Simulation summary

1. Na₃CrF₆ (sodium hexafluorochromate(III)) (space group Ia3̄): HSE06 (remark: the magnetic order is undecided) largest atomic moment 2.45 μB, magnetisation 0.26 T, lead of parallel spins over the best other order 0.0 meV per magnetic atom
2. NiSc₄N₄H (space group I4/mmm): r²SCAN (remark: the magnetic order is undecided) largest atomic moment 0.93 μB, magnetisation 0.11 T, size of the spin polarisation at Fermi level 15 %, lead of parallel spins over the best other order 2 meV per magnetic atom